[Sc(H3SiO4)(OH)(H2O)4]+ in water, octahedral, singlet, ligand bound by 1 O, protonated at O ×3; ligand, in any protonation state: silicate | ωB97M-V/SMD//B3LYP-D4 with no outer waters (remark: a structure keeps a stray imaginary mode) | q_IAO(Sc): 1.38 e | IAO-derived net charge of bound H3SiO4: -0.52 e | IAO partial charge of the OH ligand: -0.51 e | average H2O ligand charge (IAO): 0.16 e | q_IAO(most positive H): 0.441 e